With r2SCAN, we obtain for Ag2GeO3 (space group P212121) (at 300 K) a κ_lat (a axis) of 1.6 W/(m K), a κL along b of 1.2 W/(m K) and a c-axis phonon thermal conductivity kph of 1.4 W/(m K). With r2SCAN, we obtain for pseudowollastonite (calcium metasilicate) (space group C2/c, #15) a r.m.s. amplitude of vibration of oxygen parallel to the a axis at 298 K of 0.103 Å, an rms displacement of O along the b axis at 298 K of 0.104 Å and an rms displacement of O along c at 298 K of 0.096 Å. With HSE06+SOC, we obtain for free holes in Bi2MgBa2 (space group Cmc2_1, #36) a Seebeck coefficient (1e+18 cm⁻³ doping, 300 K) of 375 uV/K, a Seebeck coefficient (1e+19 cm⁻³ doping, 300 K) of 205 uV/K, a Seebeck coefficient (1e+20 cm⁻³ doping, 300 K) of 92 uV/K and a Seebeck coefficient (1e+21 cm⁻³ doping, 300 K) of 15 uV/K. With r2SCAN, we obtain for Zn7P10 (space group Fdd2, #43) a maximum TSM electromechanical coupling k² of 1.4 %, a maximum e31,f of a clamped film of 0.40 C/m2 and a maximum energy harvesting figure of merit of 1.0 GPa.